Crystal; Symmetry; Method; Unscreened free-carrier plasma energy ħω_p [eV]; Smallest principal value of unscreened ħω_p [eV]; Lowest plasmon frequency [eV]; Onset of interband transitions [eV]; Width of the transparent window on the high-energy side of the plasmon [eV]; −Re(ε)/Im(ε) at a wavelength of 633 nm
CaNiAs; P-6m2; DFT-r2SCAN; 4.68; 2.24; 3.08; 0.51; 0.00; 0.28